DFT results

- LaAuO2 (space group R-3m): PBEsol+D3 E_f -2.23 eV per atom